Calculated properties

HSE03+SOC run on BaZnGa2Al in #119 finished: D(E) averaged from about 0.2 eV below to about 0.2 eV above EF = 0.290 states/eV per atom, shear modulus (VRH average) = 41.16 GPa, E_Hill = 97.84 GPa, elastic stiffness c11 = 101.9 GPa, elastic stiffness c12 = 19.46 GPa, elastic stiffness c13 = 34.94 GPa
DFT-HSE06 run on GeHgSeTe in #187 finished: D(E) averaged from about 0.2 eV below to about 0.2 eV above EF = 0.057 states/eV per atom
DFT-PBEsol run on ZrNbTi2Si4 in #6 finished: D(E) averaged from about 0.2 eV below to about 0.2 eV above EF = 0.461 states/eV per atom, shear modulus (VRH average) = 102.8 GPa, E_Hill = 255.2 GPa, VRH Poisson's ratio = 0.241, longitudinal sound velocity vl (polycrystalline) = 7.548 km s⁻¹, transverse elastic wave velocity in the polycrystal = 4.409 km s⁻¹
OFR2 run on PtCu3 in #65 finished: D(E) averaged from about 0.2 eV below to about 0.2 eV above EF = 0.346 states/eV per atom, average vF = 6.782 10⁵ m/s
SCAN run on Y2Sc2CAs2 in #139, lattice fixed to that of Y2Sc2CSb2 finished: D(E) averaged from about 0.2 eV below to about 0.2 eV above EF = 0.960 states/eV per atom
optB88-vdW run on Ti3Zn in #194 finished: D(E) averaged from about 0.2 eV below to about 0.2 eV above EF = 1.482 states/eV per atom
HISS+SOC run on ZrTaSeTe3 in #156, under biaxial strain of +0.5% in the (0001) plane finished: D(E) averaged from about 0.2 eV below to about 0.2 eV above EF = 0.399 states/eV per atom
rSCAN run on TiTaNbRh in #216, lattice fixed to that of TiTaMoRh finished: D(E) averaged from about 0.2 eV below to about 0.2 eV above EF = 0.866 states/eV per atom
DFT-HSE06 run on molybdenum tetraphosphide in #12 finished: D(E) averaged from about 0.2 eV below to about 0.2 eV above EF = 0.182 states/eV per atom
rVV10 run on Hf2S2SeTe in P3m1 finished: D(E) averaged from about 0.2 eV below to about 0.2 eV above EF = 0.253 states/eV per atom, shear modulus (VRH average) = 21.50 GPa, E_Hill = 53.37 GPa, elastic stiffness c11 = 103.6 GPa, elastic stiffness c12 = 20.06 GPa, elastic stiffness c13 = 11.97 GPa
DFT (LDA) run on Mn2CoIn in #216, under biaxial strain of -1% in the (111) plane (remark: not the ground state) finished: D(E) averaged from about 0.2 eV below to about 0.2 eV above EF = 0.926 states/eV per atom, average vF = 2.552 10⁵ m/s, spin polarization near EF = -40.62 %, largest single-site spin moment (m_max) = 3.248 μB
DFT-PBEsol run on BaCuAgSnGe in #5, lattice fixed to that of BaAuAgSnGe finished: D(E) averaged from about 0.2 eV below to about 0.2 eV above EF = 0.389 states/eV per atom
DFT-r2SCAN run on Lu3HfPd4 in Cm, +1.6% uniaxial strain along [001] finished: D(E) averaged from about 0.2 eV below to about 0.2 eV above EF = 0.556 states/eV per atom, strain energy = 1.450 meV atom⁻¹, stress along the uniaxial loading direction (positive for tension) = 1.333 GPa
vdW-DF2 run on L10 NiFe finished: D(E) averaged from about 0.2 eV below to about 0.2 eV above EF = 0.696 states/eV per atom, spin polarization near EF = -49.61 %, largest single-site spin moment (m_max) = 2.649 μB; vs experiment: Fe0.5Ni0.5 (alloy, Fm-3m): ordered moment = 2.54 μB (single crystal, for Fe, 300 K, disordered, neutron scattering)
DFT-HSE06 run on ZrRhPdAu in #47, -0.8% axial strain in the [010] direction finished: D(E) averaged from about 0.2 eV below to about 0.2 eV above EF = 0.123 states/eV per atom, strain energy = 0.611 meV atom⁻¹, stress along the uniaxial loading direction (positive for tension) = -1.571 GPa
DFT-PBEsol run on MoPd2 in #139, lattice fixed to that of TaPd2 finished: D(E) averaged from about 0.2 eV below to about 0.2 eV above EF = 0.941 states/eV per atom, average vF = 1.902 10⁵ m/s, Drude plasma energy ħω_p averaged over directions = 2.584 eV, intraband plasma energy for polarisation parallel to the basal plane = 2.391 eV, ωp ∥ c = 2.932 eV, direction-averaged ρλ = 20.15 10⁻¹⁶ Ω m²